DFT results

## In3AuSr3Ge2 (P-62m)
r2SCAN results
ε_1 at 633 nm: -3.3
imaginary dielectric function ε_2(633 nm): 32

## CuPdSrSb2 (I-4m2)
r2SCAN results
ε_1 at 633 nm: -0.62
imaginary dielectric function ε_2(633 nm): 13

## SnAu2Sr (P63/mmc)
r2SCAN results
ε_1 at 633 nm: -7.1
imaginary dielectric function ε_2(633 nm): 9.7

## Sc5SbS4 (Immm)
r2SCAN results
ε_1 at 633 nm: -1.3
imaginary dielectric function ε_2(633 nm): 4.1